First-principles data

WC predicts that NbGaSr₂O₆ in #87 (remark: doubtful) has a mean electron effective mass of 1.35 m_e.

DFT-LDA gives Ge₂N₂O in #36 (+1.12% shear strain between [100] and [010]) a mean electron effective mass of 0.32 m_e.

GLLB-SC gives Ba3ZrTi2O9 in Amm2 (at 12 GPa) a mean electron effective mass of 0.77 m_e.

GGA-PBEsol predicts that K2NaFeBr6 in Fm-3m (remark: not the ground state; doubtful) has a mean electron effective mass of 2.02 m_e.

GGA-PBEsol gives Mg2CdZnS4 in Cm (at 3 GPa) a mean electron effective mass of 0.19 m_e.

DFT-LDA gives CIN in #129 a mean electron effective mass of 1.28 m_e.

optB88-vdW predicts that H₂CdF₄ in #12 (at 7.5 GPa) has a mean electron effective mass of 0.48 m_e.

r2SCAN+rVV10 gives pyrite-type SiN₂ (-1.2% uniaxial strain along [001]) a mean electron effective mass of 0.64 m_e.

optB88-vdW gives Ge₂H₄O₂SSe in #7 (at 4 GPa) a mean electron effective mass of 0.64 m_e.

SCAN gives C₂H₅O₃Re in #14 (remark: doubtful) a mean electron effective mass of 6.95 m_e.

r2SCAN+D3(BJ) gives Ti3PtS8 in P-3m1 (on the lattice of Hf3PtS8) a mean electron effective mass of 1.11 m_e.

PBEsol+D3(BJ) gives BiSeO in I4/mmm (remark: doubtful: the gap is so narrow that the bands may be inverted) a mean electron effective mass of 0.25 m_e.